{"formula": "VSSe", "sg": "P3m1", "xc": "DFT (LDA)", "remark": "doubtful", "volume [A^3/atom]": 17.3}